BaCaSbH (space group P63mc) / HLE17 / conduction-band effective mass 1.28 mₑ
MgHg5S6 (space group C222) / BEEF-vdW / G_VRH 14.30 GPa / Hill-averaged Young's modulus 38.90 GPa / Poisson's ratio (Hill) 0.360 / polycrystalline longitudinal sound velocity 3.231 km/s / transverse elastic wave velocity in the polycrystal 1.512 km/s / θD^el 169.0 K
Co4Ni4N (space group I4/mmm), +1.2% uniaxial strain along [001] / rev-vdW-DF2 / net magnetization 0.79 μB per atom
C6H2F4O2 (space group P21/c), +1% biaxial strain in the (010) plane / HSE06+D3(BJ) / conduction-band effective mass 0.61 mₑ